Simulation summary

GGA-PBEsol run on RuTaWV (F-43m, #216) finished: bulk modulus B0 = 267 GPa
r²SCAN run on ZnSiO3 (R3c, #161) (remark: without LO-TO splitting) finished: highest Γ-point phonon frequency = 842 1/cm
HSE run on Ga2BNP2 (Cm, #8) finished: atomic volume = 14.1 Å3/atom
rVV10 run on SnCuS3 (R-3, #148), -1.5% [0001] uniaxial strain finished: atomic volume = 21.4 Å3/atom